First-principles data

Within a mean-field microkinetic model on optB88-vdW//rev-vdW-DF2 (worse than guessing on published processes), thermal ALD of Rh on Rh(211) from Rh(CH2CHCH2)(CO)2, then O2, then H2 (doses: 10 Pa for 2 s then 100 Pa for 10 s then 100 Pa for 10 s, with 5 s purges) (remark: this model missed its lab check; every site acts as a step edge in the model; the precursor already loosens a ligand as it lands; the model has no sink for the precursor's carbon, so any that stays limits growth; saturation is unsure, as dense layers rebuild the surface; self-limited growth) is found to have a net growth per cycle of rhodium at a deposition temperature of 100 °C of 1.3 atoms/nm², a net growth per cycle of rhodium at a deposition temperature of 200 °C of 5.3 atoms/nm² and a net growth per cycle of rhodium at a deposition temperature of 300 °C of 15 atoms/nm².
thermal ALD of RhSi on Si-terminated MnP-type RhSi(011) (axes b < a < c) from [RhCl(PF3)2]2, then SiH3N(CH3)2 (doses: 10 Pa for 2 s then 100 Pa for 10 s, with 5 s purges) was studied in a mean-field microkinetic model on RPBE//rev-vdW-DF2 (worse than guessing on published processes) (remark: this model missed its lab check; growth from the precursor alone may be false; some by-products' volatility is assumed; saturation is unsure, as dense layers rebuild the surface; self-limited growth; the amount may depend on the film's assumed reach), where its net growth per cycle of rhodium at a deposition temperature of 400 °C equals 16 atoms/nm² and its net growth per cycle of silicon at a deposition temperature of 400 °C equals 21 atoms/nm².